1. polar orthorhombic (Pca21) Hf0.5Zr0.5O2 with Zn on 3.12% of the cation sites and compensating vacancies on 1.56% of the O sites, (001) film at +2% biaxial strain, one quasi-random Zr16Hf15ZnO63 cell, lowest unconstrained path found for polarization reversal in 32 formula units: r2SCAN+rVV10 (remark: not checked against measurements; the path passes a structure below both polar states; its saddle is one of uniform reversal) ferroelectric switching barrier 16.8 meV per formula unit
2. polar orthorhombic (Pca21) HfO2 with La on 6.25% of the cation sites and Nb on 6.25% of the cation sites, (001) film at 0% biaxial strain, one quasi-random Hf28La2Nb2O64 cell, uniform polarization reversal with the polar and spacer layers swapping roles: r2SCAN+rVV10 (remark: not checked against measurements) ferroelectric switching barrier 54.5 meV per formula unit, energy difference between the reversed and initial states at fixed dopant positions -3.2 meV per formula unit, spontaneous polarization Ps (half the switched charge along c) 52.1 μC cm⁻²
3. Hf0.75Zr0.25O2:Si (Pca2₁, Si on 3.12% of cation sites), no applied stress, Hf23Zr8SiO64 quasirandom supercell (one configuration), homogeneous reversal via polar-spacer layer interchange: DFT-PBEsol (remark: not checked against measurements; another path to the same state is lower) ferroelectric switching barrier 66.7 meV per formula unit
4. wurtzite-structure ZnO with 25% of its cation sites occupied by Mn, unstressed, one Zn36Mn12O48 SQS, +P to −P along the lowest unconstrained path located, 48 f.u. switched: DFT (r2SCAN) (remark: not checked against measurements; an electronic state is unsure; a structure has almost no gap, so the k-mesh may be too coarse) ferroelectric switching barrier 58.0 meV per formula unit
5. wurtzite AlN with Ga on 8.33% of the cation sites and Gd on 8.33% of the cation sites, stress-free, one quasi-random Al40Ga4Gd4N48 cell, lowest unconstrained path found for polarization reversal in 48 formula units: DFT-PBEsol (remark: not checked against measurements) ferroelectric switching barrier 76.7 meV per formula unit
6. Gd,F-codoped polar orthorhombic ZrO2 (Pca2₁) with Gd on 12.5% of cation sites and F on 6.25% of anion sites, no applied stress, Zr28Gd4O60F4 quasirandom supercell (one configuration), homogeneous reversal via polar-spacer layer interchange: DFT-PBEsol (remark: not checked against measurements) ferroelectric switching barrier 78.3 meV per formula unit, energy difference between the reversed and initial states at fixed dopant positions 66.8 meV per formula unit, spontaneous polarization Ps (half the switched charge along c) 48.7 μC cm⁻²
7. Sc,Cl-codoped polar orthorhombic ZrO2 (Pca2₁) with Sc on 6.25% of cation sites and Cl on 3.12% of anion sites, zero stress, one Zr30Sc2O62Cl2 SQS supercell, coherent switching, oxygen moving across the cation planes, Pbcm pathway: r2SCAN+rVV10 (remark: not checked against measurements) ferroelectric switching barrier 107.9 meV per formula unit, energy difference between the reversed and initial states at fixed dopant positions 1.9 meV per formula unit, spontaneous polarization Ps (half the switched charge along c) 62.4 μC cm⁻²
8. indium-doped ZrO2 in the polar Pca2_1 phase, In on 6.25% of cation sites with compensating V_O on 1.56% of O sites, (001)-oriented film at 0% epitaxial strain, biaxial, one Zr30In2O63 special quasirandom structure, uniform switching through the Pbcm phase, oxygen ions passing through the cation planes: HSE06 on r2SCAN+rVV10 geometries (remark: not checked against measurements) ferroelectric switching barrier 176.0 meV per formula unit
9. wurtzite AlN with Mg on 8.33% of the cation sites and Si on 8.33% of the cation sites, (0001) film at -2% biaxial strain, one quasi-random Al40Mg4Si4N48 cell, uniform polarization reversal through the layered hexagonal structure: DFT (r2SCAN) (remark: not checked against measurements) ferroelectric switching barrier 583.1 meV per formula unit, energy difference between the reversed and initial states at fixed dopant positions 2.1 meV per formula unit, spontaneous polarization Ps (half the switched charge along c) 144.5 μC cm⁻²
10. wurtzite ZnO with Cd on 8.33% of the cation sites, (0001) film at -2% biaxial strain, one quasi-random Zn44Cd4O48 cell, uniform polarization reversal through the layered hexagonal structure: HSE06 on r2SCAN+rVV10 geometries (remark: not checked against measurements) ferroelectric switching barrier 358.2 meV per formula unit
11. lutetium-doped HfO2 in the polar Pca2_1 phase, Lu on 6.25% of cation sites with compensating V_O on 1.56% of O sites, -2% biaxially strained (111) film, disorder represented by a single Hf30Lu2O63 SQS, concerted polarization flip along the tetragonal pathway: r2SCAN+rVV10 (remark: not checked against measurements) ferroelectric switching barrier 54.6 meV per formula unit, energy difference between the reversed and initial states at fixed dopant positions 12.4 meV per formula unit, spontaneous polarization Ps (half the switched charge along c) 53.0 μC cm⁻², OOP spontaneous polarization 31.5 μC cm⁻²
12. polar orthorhombic (Pca21) ZrO2 with Nd on 6.25% of the cation sites and compensating vacancies on 1.56% of the O sites, (111) film at +2% biaxial strain, one quasi-random Zr30Nd2O63 cell, uniform polarization reversal with oxygen crossing the cation planes, through Pbcm: DFT (LDA) (remark: not checked against measurements) ferroelectric switching barrier 140.9 meV per formula unit, energy difference between the reversed and initial states at fixed dopant positions -1.9 meV per formula unit, spontaneous polarization Ps (half the switched charge along c) 70.1 μC cm⁻²
13. polar orthorhombic (Pca21) HfO2 with Gd on 12.5% of the cation sites and F on 6.25% of the anion sites, stress-free, one quasi-random Hf28Gd4O60F4 cell, uniform polarization reversal with oxygen crossing the cation planes, through Pbcm: HSE06 on r2SCAN+rVV10 geometries (remark: not checked against measurements) ferroelectric switching barrier 176.8 meV per formula unit
14. scandium-doped Hf0.75Zr0.25O2 in the polar Pca2_1 phase, Sc on 6.25% of cation sites with compensating V_O on 1.56% of O sites, no applied stress, Hf23Zr7Sc2O63 quasirandom supercell (one configuration), homogeneous reversal via polar-spacer layer interchange: r2SCAN+rVV10 (remark: not checked against measurements; another path to the same state is lower) ferroelectric switching barrier 103.9 meV per formula unit
15. magnesium-doped Hf0.5Zr0.5O2 in the polar Pca2_1 phase, Mg on 6.25% of cation sites with compensating V_O on 3.12% of O sites, (001)-oriented film at 0% epitaxial strain, biaxial, one Hf15Zr15Mg2O62 special quasirandom structure, uniform switching through the Pbcm phase, oxygen ions passing through the cation planes: HSE06 on r2SCAN+rVV10 geometries (remark: not checked against measurements) ferroelectric switching barrier 183.4 meV per formula unit
16. polar orthorhombic (Pca21) HfO2 with Na on 6.25% of the cation sites and compensating vacancies on 4.69% of the O sites, stress-free, one quasi-random Hf30Na2O61 cell, uniform polarization reversal through the tetragonal structure: HSE06 on r2SCAN+rVV10 geometries (remark: not checked against measurements; the path passes a structure below both polar states; the tetragonal structure is distorted) ferroelectric switching barrier 10.6 meV per formula unit
17. ZrO2:Sn (Pca2₁, Sn on 6.25% of cation sites), (001) thin film, -2% epitaxial strain, one Zr30Sn2O64 SQS supercell, lowest unconstrained path found for ferroelectric switching of 32 f.u.: DFT (LDA) (remark: not checked against measurements; the path passes a structure below both polar states) ferroelectric switching barrier 28.4 meV per formula unit
18. yttrium-doped HfO2 in the polar Pca2_1 phase, Y on 12.5% of cation sites with compensating V_O on 3.12% of O sites, (001)-oriented film at -2% epitaxial strain, biaxial, one Hf28Y4O62 special quasirandom structure, uniform switching through the Pbcm phase, oxygen ions passing through the cation planes: DFT (r2SCAN) (remark: not checked against measurements) ferroelectric switching barrier 200.7 meV per formula unit, energy difference between the reversed and initial states at fixed dopant positions 23.5 meV per formula unit, spontaneous polarization Ps (half the switched charge along c) 71.3 μC cm⁻²
19. lanthanum-doped HfO2 in the polar Pca2_1 phase, La on 6.25% of cation sites with compensating V_O on 1.56% of O sites, 0% biaxially strained (111) film, disorder represented by a single Hf30La2O63 SQS, concerted polarization flip along the tetragonal pathway: HSE06 on r2SCAN+rVV10 geometries (remark: not checked against measurements; the tetragonal structure is distorted) ferroelectric switching barrier 64.9 meV per formula unit
20. Se-substituted polar orthorhombic Hf0.5Zr0.5O2 (Pca2_1) with Se on 1.56% of the anion sites, unstressed, one Hf16Zr16O63Se SQS, +P to −P along the lowest unconstrained path located, 32 f.u. switched: DFT-PBEsol (remark: not checked against measurements) ferroelectric switching barrier 43.4 meV per formula unit
21. polar orthorhombic (Pca21) Hf0.5Zr0.5O2, (011)-oriented film at -1% epitaxial strain, biaxial, one Hf16Zr16O64 special quasirandom structure, uniform switching in which polar layers become spacers and vice versa: r2SCAN+rVV10 (remark: not checked against measurements) ferroelectric switching barrier 59.4 meV per formula unit, spontaneous polarization Ps (half the switched charge along c) 55.7 μC cm⁻², OOP spontaneous polarization 39.7 μC cm⁻²